{"compound": "Zr3Ga2 contact to β-Ga2O3(001)", "method": "r2SCAN", "interface energy [J/m²]": -1.57}
{"compound": "cation-ordered rock-salt Li3NbO4(110) on orthorhombic CaZrO3(001)", "method": "r2SCAN+rVV10", "work of separation [J/m²]": 0.99, "shortest distance across [Å]": 1.85, "interface dipole [eV]": -0.74}
{"compound": "tetragonal CoSn2(110)/trigonal BaMg2As2(0001)", "method": "r2SCAN+rVV10 with HSE06 band edges", "remark": "this method failed a lab check: a barrier's change between two metals on one substrate", "electron barrier [eV]": 0.94, "hole barrier [eV]": 0.63}
{"compound": "SiH/WSTe vdW heterojunction", "method": "r2SCAN+rVV10 with HSE06 band edges", "electron barrier from the lower sheet into the upper [eV]": 0.314}
{"compound": "tetragonal Zr3GeO8(001) on tetragonal Ba2HfS4(001)", "method": "r2SCAN+rVV10", "work of separation [J/m²]": 0.80, "shortest distance across [Å]": 2.79, "interface dipole [eV]": 1.43}
{"compound": "Y5Si3 on AlP(001)", "method": "r2SCAN", "interface energy [J/m²]": -0.12}
{"compound": "cubic BAs(111)B with a monoclinic PbTi3O7(001) overlayer", "method": "r2SCAN+rVV10 with HSE06 band edges", "valence offset (film less substrate) [eV]": -2.88, "conduction offset (film less substrate) [eV]": -1.35}
{"compound": "ScIn3 contact to GaP(110)", "method": "r2SCAN with HSE06 band edges", "remark": "this method failed its lab check", "electron barrier [eV]": 1.21, "hole barrier [eV]": 1.03}
{"compound": "Si0.7Hf0.3O2 in contact with InSb", "method": "r2SCAN with hybrid band edges", "remark": "a learned potential made the glass; this method failed its lab check", "electron barrier [eV]": 4.576, "hole barrier [eV]": 3.854}
{"compound": "orthorhombic ZrSi(001) on tetragonal BaS3(101)", "method": "r2SCAN+rVV10", "shortest distance across [Å]": 2.16, "interface dipole [eV]": -0.01}
{"compound": "interface of β-(In0.125Ga0.875)2O3 with β-Al1.25In0.5Ga0.25O3, (010) orientation, at the in-plane lattice constant of β-Al0.25In0.5Ga1.25O3", "method": "a dielectric-dependent hybrid + spin-orbit coupling", "remark": "this method failed a lab check: barrier for holes", "hole barrier from the first layer into the second [eV]": 0.112}
{"compound": "Y5Si3 contact to Si(100), with Te segregation", "method": "r2SCAN with HSE06 band edges", "remark": "this method failed its lab check", "electron barrier [eV]": 0.16, "hole barrier [eV]": 0.96}
{"compound": "trigonal Ni2In3(0001)/cubic AgCl(111)", "method": "r2SCAN+rVV10 with HSE06 band edges", "remark": "this method failed a lab check: a barrier's change between two metals on one substrate", "electron barrier [eV]": 0.79, "hole barrier [eV]": 1.57}
{"compound": "orthorhombic CuTe(001) on pyrite-type PdSb2(100)", "method": "r2SCAN+rVV10", "work of separation [J/m²]": 0.33, "shortest distance across [Å]": 3.18, "contact potential [eV]": 0.03}
{"compound": "fcc Cu(100) on polar orthorhombic ZrO2(100)", "method": "r2SCAN+rVV10", "shortest distance across [Å]": 2.01, "interface dipole [eV]": 0.17}
{"compound": "Pt alloyed with Tl (T = 750 K)", "method": "r2SCAN", "segregation energy at the deepest site [eV]": -0.855, "volume added per dissolved atom [Å³]": 5.620}
{"compound": "ZrTe3 contact to Ge(110)", "method": "r2SCAN with HSE06 band edges", "remark": "this method failed its lab check", "electron barrier [eV]": 0.69, "hole barrier [eV]": -0.03}
{"compound": "interface between Na(110) and Sr-terminated SrSnO3(010) (orthorhombic perovskite type)", "method": "r2SCAN+rVV10 with HSE06 band edges", "electron barrier [eV]": 0.04}
{"compound": "YCu2 on 3C-SiC(110)", "method": "r2SCAN", "interface energy [J/m²]": 1.59}
{"compound": "interface of SiGe (71.875% Ge) with Si, (001) orientation, at the in-plane lattice constant of Si0.25Ge0.75", "method": "HSE06 + spin-orbit coupling", "electron barrier from the first layer into the second [eV]": -0.664, "hole barrier from the first layer into the second [eV]": 0.375, "calculated first layer's gap [eV]": 0.917, "calculated second layer's gap [eV]": 0.627}
{"compound": "amorphous PrYO3 on Ge", "method": "dielectric-dependent PBE0", "remark": "a learned potential made the glass; this method failed its lab check; 4f levels left out", "calculated insulator gap [eV]": 5.383}
{"compound": "Pt3Pb contact to Ga2AsP(001)", "method": "r2SCAN with HSE06 band edges", "remark": "this method failed its lab check", "electron barrier [eV]": 1.15, "hole barrier [eV]": 0.66}
{"compound": "S impurity on a mixed (Ge,Si) site at the interface between Ti5Si3(0001) and Si0.5Ge0.5(111)", "system": "at a coverage of 1.88 × 10¹⁴ atoms cm⁻²", "method": "HSE06", "remark": "another sort of site lies lower; a lone dopant may differ; an idealized interface; the same calculation in r2SCAN failed its lab check", "shift of the electron barrier (doped less clean) [eV]": -0.05}
{"compound": "Ni3Ge on Ge(110)", "method": "r2SCAN with HSE06 band edges", "electron barrier [eV]": 0.61, "hole barrier [eV]": 0.04}
{"compound": "cubic MgAg(111) on orthorhombic CoAsS(010)", "method": "r2SCAN+rVV10", "remark": "this method failed a lab check: work of separation", "work of separation [J/m²]": 1.38}
{"compound": "Sb2Te2Se/SiH vdW heterojunction", "method": "r2SCAN+rVV10 with HSE06 band edges", "remark": "this method failed a lab check: barrier for holes", "hole barrier from the lower sheet into the upper [eV]": -0.365}
{"compound": "B2 LiTl(100) on orthorhombic Rb2Se3(010)", "method": "r2SCAN+rVV10", "shortest distance across [Å]": 2.41, "interface dipole [eV]": 0.35}
{"compound": "NiSb contact to Si(110)", "method": "r2SCAN with HSE06 band edges", "remark": "this method failed its lab check", "electron barrier [eV]": 0.54, "hole barrier [eV]": 0.58}
{"compound": "face-centered cubic Pt(111) on cubic GeTe(111)", "method": "r2SCAN+rVV10", "shortest distance across [Å]": 2.40, "interface dipole [eV]": 1.36}
{"compound": "Fd-3m Si(110) on F-43m GaP(110)", "method": "r2SCAN+rVV10", "work of separation [J/m²]": 2.81, "shortest distance across [Å]": 2.28, "interface dipole [eV]": 0.11}
{"compound": "monoclinic La2Si2O7(001) with an orthorhombic AlInN2(100) [wurtzite (11-20)] overlayer", "method": "r2SCAN+rVV10 with HSE06 band edges", "valence offset (film less substrate) [eV]": 1.78, "conduction offset (film less substrate) [eV]": -2.66}
{"compound": "cubic SiGe(110) on loellingite FeAs2(010)", "method": "r2SCAN+rVV10", "work of separation [J/m²]": 1.57, "shortest distance across [Å]": 2.37, "interface dipole [eV]": -0.24}